formula & space group & case & observed & functional & remark & result \\
\hline
HgZn$_5$S$_4$Te$_2$ & R3, rhombohedral & shear strain of +3% between the [11$\bar{2}$0] and [0001] directions & - & HSE06 & - & wavenumber of the lowest-lying optical phonon at the Brillouin zone centre (negative if imaginary) 42.23 cm-1 \\
ScGaAl$_2$N$_4$ & Cm, monoclinic & - & - & PET-OMAD-S (machine-learned potential) & - & enthalpy of formation -1.27 eV per atom \\
AlNbO$_4$ & Pnc2, orthorhombic & +2.4% [100] uniaxial strain & - & HSE06 & without LO-TO splitting & highest phonon wavenumber at q = 0 (without LO–TO splitting) 889 cm-1 \\
BaSrZn2O2S2 & P3m1 & - & - & LDA+U & - & electron band mass 0.24 m₀ \\
HfGa$_2$ & Cmcm, orthorhombic & - & - & PBEsol & without LO-TO splitting & highest phonon wavenumber at q = 0 (without LO–TO splitting) 228 cm-1 \\
Ca$_3$Pd$_2$Au & P4/mmm, tetragonal & - & - & HSE06 & - & density of electronic states g(E) within roughly 0.2 eV on either side of the Fermi level 0.357 states/eV per atom \\
Mg$_2$Cd$_2$SeTe$_3$ & Amm2, orthorhombic & - & - & PET-OMat-S (machine-learned potential) & - & wavenumber of the lowest-lying optical phonon at the Brillouin zone centre (negative if imaginary) 29.31 cm-1; lattice thermal conductivity (κ$_{xx}$ + κ$_{yy}$ + κ$_{zz}$)/3 at room temperature 4.528 W/(m·K); isotropic average of the lattice thermal conductivity tensor at room temperature in the absence of isotopic disorder 4.641 W/(m·K) \\
TaNb$_3$Mo$_2$C$_3$ & P3m1, trigonal & - & - & rVV10 & doubtful: it includes the strain energy of another functional's geometry & enthalpy of formation -0.38 eV per atom \\
ZrVSn & P4/nmm, tetragonal & - & - & HSE06 & doubtful: it includes the strain energy of another functional's geometry & enthalpy of formation -0.40 eV per atom \\
FeB & Cmcm, orthorhombic & - & FeB (Pnma): band gap = 0 eV (a metal, no gap) & LDA & - & computed VBM–CBM gap 0.00 eV \\
Rb2SeI4 & I4/mmm & on the lattice of K2SeI4 & - & AK13 & - & direction-averaged optical dielectric constant 3.692; long-wavelength index of refraction (isotropic average) 1.921 \\
Ag2B2SeS3 & P1 & - & - & PBEsol & - & harmonic mean of the directional hole effective masses 0.672 m₀; shear modulus (VRH average) 15.54 GPa; Young's modulus (Voigt–Reuss–Hill average) 39.79 GPa; highest Gamma-point phonon wavenumber of the calculated cell 790.0 cm-1; AgBS$_2$–AgBSe$_2$ mixing energy (C2/c endmembers as reference) 2.935 meV atom⁻¹; ν$_{VRH}$ 0.281 \\
HfTaNb$_2$N$_4$ & P4mm, tetragonal & - & - & r²SCAN+SOC & - & enthalpy of formation -1.29 eV per atom \\
Y$_6$Pt$_3$Al$_2$Ga & C2, monoclinic & - & - & r²SCAN & - & crystallographic density D$_x$ 7.407 g/cm3; ⟨d$_{NN}$⟩ 2.831 angstrom; lattice parameter a 9.570 angstrom; lattice parameter b 10.99 angstrom; lattice parameter c 5.831 angstrom; conventional unit cell angle β 114.8 deg \\
Ti2Ni2GeSi & R3m & on the lattice of Ti2Pt2GeSi & - & r²SCAN & without LO-TO splitting & highest phonon wavenumber at q = 0 (without LO–TO splitting) 277 cm-1 \\
La$_2$Ge$_2$Se & R$\bar{3}$m, rhombohedral & fixed La$_2$Ge$_2$Te cell & - & r²SCAN & - & computed VBM–CBM gap 0.00 eV \\